Computed values

compound	space group	case	functional	remark	result	experimental value
HfTe	P-6m2, no. 187	(11-20) slab, 11.1 Å film	WC+SOC	-	electron work function 3.63 eV	-
Ti5Cu3	P4/mmm, no. 123	Nb_Ti defect (site 2 of 3), 1 in 20	r2SCAN+rVV10	-	substitution energy 0.38 eV	-
KPrO2	R-3m	(11-20) surface, 3.6 Å film	HSE06	doubtful: it includes the strain energy of another functional's geometry	E_surf 0.29 J/m2	-
Sc3Hf2N4	C2/m, no. 12	F_N defect (next to 3 Hf and 3 Sc), 1 in 12	HSE06	-	DOS near E_F (about ±0.4 eV) 0.256 states/eV per atom	-
Bi3Se3O	P6_3/m, no. 176	(0001) slab, 6.0 Å film	GAM	-	DOS near E_F (about ±0.2 eV) 0.513 states/eV per atom	-
Sr9YAg4Zn2	Cm, no. 8	far pair	r2SCAN	-	DOS near E_F (about ±0.4 eV) 0.819 states/eV per atom; pair interaction energy (negative = attractive) -0.049 eV	-
NaCl-type magnesium selenide	-	-	PBEsol	-	E_onset (α = 10 μm⁻¹) 3.598 eV; reflectance at 589 nm 24.00 %; refractive index at a wavelength of 589 nm 2.921; extinction coefficient κ (λ = 589 nm) 0.000; refractive index at a wavelength of 193 nm 2.371; extinction coefficient κ (λ = 193 nm) 2.092	refractive index 2.44 (rock salt, at 589 nm)
SrRuIrSi2	I-4m2, no. 119	(100) slab, 10.4 Å film	HSEsol	-	theoretical band gap E_g 0.00 eV	-